| Formula | Space group | Method | Result |
|---|---|---|---|
| Sn4MgSc | No. 140 | r2SCAN | width of the hyperbolic region 0.00 eV; mean interband ε″ (800–2500 nm) 50 |
| AsTeBr | No. 156 | r²SCAN+rVV10 shifted to the HSE06 gap | theoretical energy difference ΔE (absorption onset minus band gap) 0.12 eV; direct optical absorption onset E_onset at 10 μm⁻¹ 1.91 eV; optical absorption coefficient for vertical transitions at a wavelength of 589 nm 15 per μm; theoretical maximum power conversion efficiency of a 0.5 μm thick solar cell from direct absorption 28.2 % |